Compound & Space group & System & Method & Remark & Result \\
\hline
a-InGaO (In:Ga = 2:1) & - & O atom (bonded to 3 In and 1 Ga at 1.92 to 2.25 Å), pristine, quenched model 2 & DFT-r2SCAN & such values missed their lab check; a learned potential made the glass & quadrupole coupling C_Q of ¹⁷O -3.03 MHz; field-gradient asymmetry η 0.29 \\
(101)-oriented α-cristobalite SiO$_2$ with 4.9 single surface silanol groups per square nanometer & - & etch step (*O)SiF3 + HBr(g) → *OH + SiBrF3(g) (HBr breaking the last Si-O back bond; once the site has reacted with 2 HF), periodic slab with a lateral area of 1.63 nm² & r2SCAN+rVV10 & this method missed its lab check on barriers; a higher saddle may lie on the way; the saddle covers only a later part of the step & activation barrier (from the start of the path) 1.33 eV; transition-state energy (relative to the separated reactants) 0.91 eV; overall barrier (largest rise from any state to a later one, desorption included) 1.33 eV \\
(CH$_3$)$_3$CNH$_2$* dissociation to CH$_3$C(CH$_2$)(CH$_3$)NH$_2$* and H* on the Ru(0001) surface with 1.9 preadsorbed EtCp ligands per nm² & - & simulation cell of 1.59 nm² in the surface plane & rev-vdW-DF2 & this method missed its lab check on clean surfaces' barriers; the clean surface's cell may differ in width & energy of the transition state less that on the clean surface, both relative to the gas 0.49 eV \\
reduced-density amorphous InGaZnO$_4$ (ρ = 4.75 g cm⁻³) & - & In atom (neighbours O at 2.07, 2.08, 2.10, 2.17 and 2.24 Å; nearest metal Ga at 2.92 Å; 2.35 Å from the defect) at an O vacancy (charge +1; the missing O was bonded to 3 In; nearest metals In at 2.0 Å, In at 2.2 Å, In at 2.3 Å, Ga at 3.3 Å and Ga at 3.7 Å) & HSE06 on r2SCAN geometries & not checked against measurements; a learned potential made the glass; this method's Ga and In couplings were 30 to 70% too small in two measured radicals; the isotropic part lacks core polarization; this form is never the stable one in HSE06 & isotropic ¹¹⁵In hyperfine coupling 303 MHz; principal ¹¹⁵In hyperfine value (smallest in size) 293 MHz; principal ¹¹⁵In hyperfine value (middle in size) 295 MHz; principal ¹¹⁵In hyperfine value (largest in size) 320 MHz \\
MnP-type NiSi & Pnma & S on Si's site & DFT-r2SCAN & not checked against measurements & relaxation volume 2.1 Å³; slope of the formation energy with tensile biaxial strain in the (001) plane -35 meV/%; slope of the formation energy with tensile strain under uniaxial stress along [100] -2 meV/% \\
unsupported ultrathin film of rutile-phase GeO$_2$ (P42/mnm) consisting of 6 cation planes parallel to (101) & - & (2×1) surface cell of 46 Å², 1 H$_2$O adsorbed per side & r2SCAN+rVV10 & the same calculation in HSE06 missed its lab check; sensitive to the arrangement of H; the k-mesh can miss a band edge & ionisation energy (from the bulk band edge, mean of both faces) 7.86 eV \\
Si(111) bearing one H per top Si atom, following adsorption of 5.2 HF per nm² & - & lateral cell area of 1.15 nm² & r2SCAN+rVV10 & a rebuilt layer, which a real surface needn't reach & number of broken back bonds in the cell 6 \\
amorphous In-Ga-Zn oxide (In:Ga:Zn = 3:2:1) & - & In atom (bonded to 5 O; to 6 O without the defect; 2.38 Å from the defect) at an O vacancy (charge +2; the missing O was bonded to 3 In and 1 Ga; nearest metals Ga at 2.1 Å, In at 2.3 Å, In at 2.4 Å, In at 2.8 Å and Zn at 2.9 Å) & DFT-r2SCAN & not checked against measurements; a learned potential made the glass; includes a lasting rearrangement of the glass; without the cell's charged background, about 0.2 eV higher per unit of positive charge; with the core hole its sign may differ & initial-state In 1s binding-energy shift (relative to its element's mean in the defect-free film) -0.32 eV; initial-state In 1s binding-energy shift (relative to the same atom without the defect) -0.23 eV \\